Calculated properties

| Compound | Space group | System | Functional | Remark | Strain normal to the (001) plane [%] |
|---|---|---|---|---|---|
| tetragonal CaTiO₃ | No. 140 | -1% biaxial strain in the (001) plane | DFT (PBE) | - | 0.649 |
| tetragonal NdAlGe | No. 109 | +1.2% biaxial strain in the (001) plane | DFT-LDA | - | -0.804 |
| tetragonal ThPd₂Si₂ | No. 139 | +2.4% biaxial strain in the (001) plane | r2SCAN meta-GGA | - | -2.492 |
| tetragonal Ni₆GeSi | No. 123 | -1% biaxial strain in the (001) plane | DFT (PBEsol) | - | 1.058 |
| tetragonal AlGa₂P₃ | No. 119 | +1% biaxial strain in the (001) plane | DFT (PBEsol) | - | -0.950 |
| tetragonal CdHgSe₂ | No. 115 | -3% biaxial strain in the (001) plane | DFT (PBE) | - | 4.171 |
| orthorhombic YCuOS | No. 25 | +1.6% biaxial strain in the (001) plane | DFT (PBEsol) | doubtful | -1.725 |
| tetragonal V₃Fe₃Co₂ | No. 115 | +1% biaxial strain in the (001) plane | DFT (PBEsol) | - | -1.002 |